Q: What does optB86b-vdW+SOC give for Pd7Ir (Fm-3m)?
A: The DOS within ~0.2 eV of EF is 1.703 states/eV per atom.